DFT results

Within r²SCAN, P42/nmc tetragonal Hf0.5Zr0.5O2, Y on 6.25% of cation sites, compensating O vacancies on 1.56% of O sites (Hf15Zr15Y2O63 SQS supercell, one configuration, matched to the polar phase's (111) plane at 0% biaxial strain, own lowest-energy orientation) (remark: not checked against measurements) is found to have a direction-averaged optical permittivity of 4.83. Within LDA, non-centrosymmetric orthorhombic HfO2 (Pca2_1) with a cation-site Y fraction of 12.5%, a compensating O-site vacancy fraction of 3.12% and the dopants filling neighbouring cation sheets one at a time perpendicular to the a direction (Hf28Y4O62 cell at its equilibrium lattice parameters) (remark: not checked against measurements) is found to have a direction-averaged optical permittivity of 5.00. Within LDA, the tetragonal P42/nmc phase of ZrO2 with Al (6.25% of cation sites) and Ge (3.12% of cation sites), charge-balanced by vacancies on 1.56% of the O sublattice (fully relaxed, single Zr29Al2GeO63 SQS) (remark: not checked against measurements) is found to have a direction-averaged optical permittivity of 5.38. Hf0.5Zr0.5O2 in the polar orthorhombic Pca2_1 structure with La replacing 6.25% and Ge replacing 3.12% of the cations, charge-balanced by vacancies on 1.56% of the O sites (fully relaxed, single Zr15Hf14La2GeO63 SQS) was studied in GGA-PBEsol (remark: not checked against measurements), where its direction-averaged optical permittivity equals 5.24. Within HSE06, P42/nmc tetragonal HfO2, Dy on 6.25% of cation sites, compensating O vacancies on 1.56% of O sites (fully relaxed, single Hf30Dy2O63 SQS) (remark: not checked against measurements; the tetragonal cell is distorted, and is tetragonal only on average) is found to have a direction-averaged optical permittivity of 4.39. P21/c ZrO2 co-doped with 6.25% Nb on the cation sublattice and 3.12% N on the anion sublattice (fully relaxed, single Zr30Nb2O62N2 SQS) was studied in HSE06 (remark: not checked against measurements), where its direction-averaged optical permittivity equals 4.69. V-doped t-HfO2 (P42/nmc) with 12.5% of cation sites substituted and 3.12% of cation sites vacant for charge compensation (fully relaxed, single Hf27V4O64 SQS) was studied in r2SCAN+rVV10 (remark: not checked against measurements; the tetragonal cell is distorted, and is tetragonal only on average), where its direction-averaged optical permittivity equals 4.96. monoclinic (P21/c) ZrO2 with Gd on 12.5% of the cation sites and compensating vacancies on 3.12% of the O sites (stress-free, one quasi-random Zr28Gd4O62 cell) was studied in r²SCAN (remark: not checked against measurements), where its direction-averaged optical permittivity equals 4.71.